S_Sc at the Σ5 (210)[001] STGB in L1₂ Al3Sc, 1 solute atom per 1.12 nm²; RPBE (remark: not checked against measurements; a lower, rearranged form isn't counted); Rice-Wang change in work of separation per solute atom, solute at its most stable site on either fracture surface (negative if embrittling): -1.27 eV
cubic scandium oxide (Ia-3), S_O; G₀W₀@r²SCAN + r²SCAN relaxation energies (remark: an unsure finite-size correction; the host's gap may be too narrow; not converged with the cell's size; not checked against measurements); transition level ε(+6/+4) measured from the VBM: 0.94 eV
the gas-phase reaction Al(OMe)3 + H2O → Al(OH)(OMe)2 + MeOH; CCSD(T)//PBE0-D3(BJ) (remark: not checked against measurements; the saddle lies below the separated products; the reactants first form a complex; the barrier from the reactants' complex may be much higher); ΔH‡ (298 K), one step, relative to separated reactants: -56.0 kJ/mol
bixbyite In2O3 (Ia-3), Nb on In's site, charge +2, on the In site with 6 O at 2.13 to 2.23 Å, atom: O with 1 Nb at 1.96 Å and 3 In at 2.27 to 2.37 Å, 2.0 Å from the defect; HSE06 ΔSCF on r²SCAN geometries (remark: such values missed their lab check); O 1s core-level binding energy shift from the defect-free crystal: 1.25 eV